First-principles data

r2SCAN+D3(BJ) run on beta-HgS [F-43m] finished: structural energy difference relative to the P3221 form = 34.19 meV atom⁻¹